{"formula": "NiMoB", "sg": "P4/nbm", "xc": "HISS", "calculated band gap [eV]": 0.00}
{"formula": "Ni4RhAl5", "sg": "P4/mmm", "xc": "BEEF-vdW", "DOS near EF (about ±0.4 eV) [states/eV per atom]": 0.412}
{"formula": "Sc2Rh4Pt2B", "sg": "I4/mmm", "case": "neutral rhodium-on-platinum antisite, 36-atom simulation cell", "xc": "rev-vdW-DF2", "DOS near EF (about ±0.4 eV) [states/eV per atom]": 0.636}
{"formula": "Hf3ZrN4", "sg": "P63/mmc", "xc": "r2SCAN", "unit cell dimension a [Å]": 3.186, "lattice parameter c [Å]": 21.21}
{"formula": "SrCa4Bi2O2", "sg": "Pmm2", "xc": "SevenNet-0 (machine-learned potential)", "formation energy from the elements [eV/atom]": -1.79}
{"formula": "Sc5Ir6Sn", "sg": "C2/m", "case": "neutral interstitial boron atom, vs. pure elements, 24 atoms/cell", "xc": "r2SCAN+SOC", "remark": "doubtful: it includes the strain energy of another functional's geometry", "formation energy [eV]": 1.93}
{"formula": "Zr2VN3(010) slab", "sg": "Immm", "case": "thickness t = 6.7 Å", "xc": "r2SCAN", "magnetic moment per atom [μ_B/atom]": 0.17}
{"formula": "rutile-type silicon(IV) oxide", "case": "sodium-for-silicon substitution, sublattice concentration 1/16", "xc": "HSE06", "remark": "doubtful", "substitutional energy [eV]": 13.42}
{"formula": "LaAg3In2", "sg": "P63/mmc", "case": "neutral In-on-Ag antisite (11-fold site), 36-atom cell, from the pure elements", "xc": "r2SCAN", "formation energy [eV]": 0.09}
{"formula": "Fr4ClBr3", "sg": "Pm-3m", "case": "neutral vacancy on the bromine sublattice, 32-atom simulation cell", "xc": "DD-RSH-CAM", "calculated largest gap near EF [eV]": 4.921, "calculated energy gap between occupied and unoccupied states [eV]": 1.467, "total spin magnetic moment of the cell [μB]": 1, "largest atomic spin magnetic moment [μB]": 0.010}
{"formula": "Pb3SnS4", "sg": "P-1", "case": "neutral lead-on-tin antisite, vs. pure elements, 32 atoms/cell", "xc": "PET-OMAD-S (machine-learned potential)", "formation energy [eV]": -0.17}
{"formula": "HfCrRuAl", "sg": "F-43m", "xc": "r2SCAN", "unit cell dimension a [Å]": 6.278}
{"formula": "yttrium hexaboride", "sg": "Pm-3m", "case": "antimony-for-yttrium substitution, sublattice concentration 1/8", "xc": "r2SCAN+rVV10", "substitutional energy [eV]": 7.34}
{"formula": "Ac2ZnMnO6", "sg": "C2/m", "xc": "HSE06", "calculated largest gap near EF [eV]": 2.844, "calculated energy gap between occupied and unoccupied states [eV]": 2.844, "largest atomic spin magnetic moment [μB]": 2.752}
{"formula": "Mo2Ir5Pt", "sg": "Amm2", "xc": "r2SCAN", "DOS near EF (about ±0.4 eV) [states/eV per atom]": 0.743, "mixing energy relative to MoIr3 and MoPt3 in the P63/mmc structure [meV/atom]": 32.26}
{"formula": "Co3Pt2Al", "sg": "P4/mmm", "xc": "HSE06", "magnetic moment per atom [μ_B/atom]": 1.05}